DFT results

| crystal | system | theory | remark | segregation energy at the most favorable segregation site, referenced to the lowest-energy bulk W site (negative means segregation is favorable) [eV] |
|---|---|---|---|---|
| Ti solute at the Σ9 (114)[1-10] STGB in bcc W | GB solute coverage = 1.17 atoms nm⁻² | DFT (PBEsol) | the same calculation in r2SCAN missed its lab check | -0.37 |